Computed values

Compound & Symmetry & Method & Result \\
\hline
Ti$_4$CoGa & P4/mcc, No. 124 & r²SCAN & shortest Ti–Co bond length 2.51 Å; smallest gallium–gallium separation d$_{min}$ 2.55 Å \\
Sc$_8$AsTe$_4$Se$_3$ & R$\bar{3}$m, No. 166 & r²SCAN & shortest Sc–As bond length 2.66 Å; shortest Sc–Se bond length 2.70 Å; shortest Sc–Te bond length 2.98 Å \\
La$_2$Ni$_3$ZnSi$_4$ & P$\bar{4}$m2, No. 115 & r²SCAN & shortest Ni–Si bond length 2.35 Å; shortest Zn–Si bond length 2.46 Å; shortest La–Si bond length 3.12 Å \\
La$_2$Pd$_6$P & R$\bar{3}$m, No. 166 & r²SCAN & shortest Pd–P bond length 2.43 Å; shortest La–Pd bond length 2.96 Å \\
LaYNpO6 & P-31c & r2SCAN+U & shortest Np–O bond length 2.07 Å; shortest Y–O bond length 2.26 Å; shortest La–O bond length 2.47 Å \\
I6 Rb1 Ti1 Tl2 & P1 & r2SCAN+U+rVV10 & shortest Ti–I bond length 2.82 Å; shortest Tl–I bond length 3.42 Å; shortest Rb–I bond length 3.48 Å \\
MgCdSnCl6 & P-31c & r2SCAN+rVV10 & shortest Mg–Cl bond length 2.50 Å; shortest Cd–Cl bond length 2.62 Å; shortest Sn–Cl bond length 2.85 Å \\
Pd$_3$B & P6$_3$22, No. 182 & r²SCAN & shortest Pd–B bond length 2.09 Å \\
PbCdF$_6$ & R$\bar{3}$, No. 148 & r²SCAN & shortest Pb–F bond length 2.08 Å; shortest Cd–F bond length 2.22 Å \\
CsCuBrCl & Cmcm & r2SCAN+rVV10 & shortest Cu–Cl bond length 2.35 Å; shortest Cu–Br bond length 2.45 Å; shortest Cs–Cl bond length 3.42 Å \\
Tm$_3$Au$_3$Sb$_4$ & I$\bar{4}$3d, No. 220 & r²SCAN & shortest Au–Sb bond length 2.77 Å; shortest Tm–Au bond length 3.00 Å \\
YCo$_2$GeP & I4mm, No. 107 & r²SCAN & shortest Co–P bond length 2.21 Å; shortest Co–Ge bond length 2.33 Å; shortest Y–Co bond length 3.02 Å \\
Rb$_3$Mn$_2$Br$_2$Cl$_5$ & I4/mmm, No. 139 & r2SCAN+U+rVV10 & shortest Mn–Cl bond length 2.52 Å; shortest Mn–Br bond length 2.66 Å; shortest Rb–Br bond length 3.41 Å; shortest Rb–Cl bond length 3.41 Å \\
C12H20AuN3Se & P-1 & r2SCAN+rVV10 & shortest H–C bond length 1.07 Å; shortest N–C bond length 1.17 Å; shortest C–Se bond length 1.83 Å; shortest Au–C bond length 2.02 Å \\
SrMgPd$_2$Si$_2$ & P$\bar{3}$m1, No. 164 & r²SCAN & shortest Pd–Si bond length 2.49 Å; shortest Mg–Pd bond length 2.74 Å; shortest Sr–Si bond length 3.33 Å \\
SrVN$_2$ & P2$_1$/c, No. 14 & r²SCAN & shortest V–N bond length 1.81 Å; shortest Sr–N bond length 2.55 Å \\
BaZn$_2$Ga$_3$ & P6/mmm, No. 191 & r²SCAN & shortest Zn–Ga bond length 2.68 Å; shortest Ba–Zn bond length 3.38 Å \\
SrLaSeS & R3m, No. 160 & r2SCAN+rVV10 & shortest La–S bond length 2.96 Å; shortest Sr–S bond length 2.99 Å; shortest La–Se bond length 3.05 Å \\
La$_4$IrPS$_2$ & P2/m, No. 10 & r2SCAN+rVV10 & shortest La–Ir bond length 2.83 Å; shortest La–P bond length 2.94 Å; shortest La–S bond length 2.97 Å \\
K2Co(NO2)2Cl2 & P-1 & r2SCAN+U & shortest N–O bond length 1.24 Å; shortest Co–O bond length 2.12 Å; shortest Co–Cl bond length 2.41 Å; shortest K–O bond length 2.71 Å \\
CdCoP$_4$O$_{12}$ & C2/c, No. 15 & r2SCAN+U & shortest P–O bond length 1.47 Å; shortest Co–O bond length 2.05 Å; shortest Cd–O bond length 2.20 Å \\
La$_7$Y$_5$ & C2/m, No. 12 & r²SCAN & shortest La–Y bond length 3.64 Å; smallest yttrium–yttrium separation d$_{min}$ 3.64 Å; smallest lanthanum–lanthanum separation d$_{min}$ 3.66 Å \\
Cs$_2$UNb$_3$O$_{12}$ & R$\bar{3}$m, No. 166 & r²SCAN & shortest Nb–O bond length 1.96 Å; shortest U–O bond length 2.06 Å; shortest Cs–O bond length 3.28 Å \\
VCrCoIr & Pmmm, No. 47 & r²SCAN & shortest Cr–Co bond length 2.55 Å; shortest V–Ir bond length 2.55 Å \\